When the a-ZrO2–TiZr interface is calculated with r2SCAN with HSE06 band edges (remark: a learned potential made the glass; doubtful), the hole barrier height is 4.195 eV.

When the a-Dy2Si2O7/GaN insulator-semiconductor interface is calculated with r2SCAN with hybrid band edges (remark: a learned potential made the glass; 4f levels left out), the valence band offset Ev(GaN) − Ev(Dy2Si2O7) is 1.16 eV.

When Ru3Co on amorphous HfO2 is calculated with r2SCAN with HSE06 band edges (remark: a learned potential made the glass; doubtful), the hole barrier height is 3.414 eV.

When the a-HfSiO4–largely disordered CuNb interface, with 7 interfacial O atoms per nm² is calculated with r2SCAN with HSE06 band edges (remark: a learned potential made the glass; doubtful), the hole barrier height is 3.926 eV.

We ran r2SCAN with HSE06 band edges on the a-Al2O3–crystalline Mo interface (remark: a learned potential made the glass; doubtful) and found that its hole barrier height is 4.163 eV.

We ran r2SCAN with hybrid band edges on the a-Zn0.6Sc0.4O1.03N0.11/GaN insulator-semiconductor interface (remark: a learned potential made the glass) and found that its valence band offset Ev(GaN) − Ev(Zn0.6Sc0.4O1.03N0.11) is 0.135 eV.

We ran r2SCAN with HSE06 band edges on the a-HfO2–BiZn interface (remark: a learned potential made the glass; doubtful) and found that its hole barrier height is 3.823 eV.

We ran r2SCAN with hybrid band edges on the a-Al0.7Ga0.3O1.5/GaN insulator-semiconductor interface (remark: a learned potential made the glass) and found that its valence band offset Ev(GaN) − Ev(Al0.7Ga0.3O1.5) is 1.311 eV.

When the a-ZrO2–Ru3Ba interface is calculated with r2SCAN with HSE06 band edges (remark: a learned potential made the glass; doubtful), the hole barrier height is 4.267 eV.

When the a-Al2O3–largely disordered BeIr interface, with 4.5 interfacial O atoms per nm² is calculated with r2SCAN with HSE06 band edges (remark: a learned potential made the glass; doubtful), the hole barrier height is 3.708 eV.

We ran r2SCAN with HSE06 band edges on largely disordered BeW on amorphous HfSiO4 with 2 O/nm² between them (remark: a learned potential made the glass; doubtful) and found that its hole barrier height is 4.452 eV.

We ran r2SCAN with hybrid band edges on the a-Al0.6Si0.4O1.24N0.31/4H-SiC insulator-semiconductor interface (remark: a learned potential made the glass) and found that its valence band offset Ev(4H-SiC) − Ev(Al0.6Si0.4O1.24N0.31) is 2.038 eV.